Compound & Space group & Theory & TCR at room temperature [% per K] & 77 K resistivity [uOhm cm] & Lowest 8 nm nanowire resistivity among the three axes at room temperature [uOhm cm] & Current-weighted electron mean free path at room temperature [nm] & Drude lifetime τ$_D$ at room temperature [fs] & κ$_e$ (Wiedemann–Franz, 300 K) [W m-1 K-1] \\
\hline
AuCu3-type YPt$_3$ & - & PBEsol with spin–orbit coupling & 0.35 & 3.3 & 27 & 9.0 & 14 & 43 \\
CaPdIn$_2$ & Cmcm, orthorhombic & r²SCAN & 0.35 & 3.1 & 26 & 11 & 13 & 46 \\
LaNiGa$_3$ & I4mm, tetragonal & r²SCAN & 0.35 & 4.1 & 38 & 6.4 & 9.2 & 32 \\
D022 TaAl3 & I4/mmm & r²SCAN & 0.42 & 2.0 & 79 & 33 & 53 & 30 \\
CaPdPb & P-62m, hexagonal & r²SCAN & 0.34 & 8.9 & 48 & 6.2 & 8.5 & 18 \\
C15 LaMg2 & Fd-3m & r²SCAN & 0.34 & 11 & 75 & 3.7 & 7.7 & 14 \\
Ti$_3$TaN$_4$ & Pm-3m, cubic & PBEsol with spin–orbit coupling & 0.40 & 2.1 & 23 & 3.0 & 3.5 & 38 \\
La$_2$Mg$_4$RuAg & Amm2, orthorhombic & r²SCAN & 0.35 & 11 & 51 & 4.0 & 8.9 & 13 \\
Al8Cu4Pr & I4/mmm, No. 139 & r²SCAN & 0.39 & 1.7 & 33 & 14 & 18 & 53 \\
Pt$_2$PdIn & P4/mmm, tetragonal & PBEsol with spin–orbit coupling & 0.35 & 4.8 & 36 & 5.2 & 12 & 30 \\
LaCu & Pnma & r²SCAN & 0.34 & 19 & 86 & 4.1 & 9.5 & 8.5 \\
orthorhombic CuS & Cmcm & r²SCAN & 0.36 & 6.1 & 36 & 7.5 & 13 & 23 \\